Calculations on a surface Si atom (bonded to 4 Ni and Si, and to N of the adsorbate; level with the adsorbate-free surface's top heavy atom) beside intact adsorbed tBuNH2 on bare NiSi(010), in the setting Pnma, whose b is the shortest axis (coverage 0.89 per nm²) with r2SCAN+rVV10 (remark: the thin slab distorts; the surface is metastable, as it has a lower form) yield a d_min(Si–Ni) of 2.24 Å, a longest Si–Ni bond length of 2.40 Å, a Si-Si bond distance of 2.45 Å and a silicon–nitrogen bond distance to the adsorbate of 1.93 Å.